Calculated properties

Na2PO3 (space group C2/m)
functional: r2SCAN meta-GGA
energy gain upon hole self-trapping: 1.19 eV
depth of the hole polaron level: 2.88 eV

sillimanite (Al2SiO5)
functional: r2SCAN meta-GGA
energy gain upon hole self-trapping: 1.07 eV
depth of the hole polaron level: 2.77 eV

yttrium oxyhydroxide (space group No. 62)
functional: r²SCAN+rVV10
energy gain upon hole self-trapping: 0.49 eV
depth of the hole polaron level: 1.92 eV

rock-salt rubidium fluoride
functional: r2SCAN meta-GGA
energy gain upon hole self-trapping: 1.20 eV
depth of the hole polaron level: 4.22 eV

potassium hexafluoroaurate (space group No. 148)
functional: r2SCAN meta-GGA
energy gain upon hole self-trapping: 0.59 eV
depth of the hole polaron level: 1.53 eV

RbBr2F (space group P-6m2)
functional: r2SCAN meta-GGA
energy gain upon hole self-trapping: 1.05 eV
depth of the hole polaron level: 2.54 eV

sodium bismuth fluoride (space group No. 123)
functional: r2SCAN meta-GGA
energy gain upon hole self-trapping: 1.18 eV
depth of the hole polaron level: 2.74 eV

CsAuF6 (space group R-3)
functional: r2SCAN meta-GGA
energy gain upon hole self-trapping: 0.48 eV
depth of the hole polaron level: 1.02 eV

LaY2O3Br3 (space group No. 12)
functional: r²SCAN+rVV10
energy gain upon hole self-trapping: 0.42 eV
depth of the hole polaron level: 1.61 eV

SrBiO2Cl (space group No. 63)
functional: r²SCAN+rVV10
energy gain upon hole self-trapping: 0.33 eV
depth of the hole polaron level: 0.91 eV

rock-salt barium oxide
functional: r2SCAN meta-GGA
energy gain upon hole self-trapping: 0.15 eV
depth of the hole polaron level: 1.07 eV

metaarsenous acid (space group No. 35)
functional: r²SCAN+rVV10
energy gain upon hole self-trapping: 0.23 eV
depth of the hole polaron level: 1.26 eV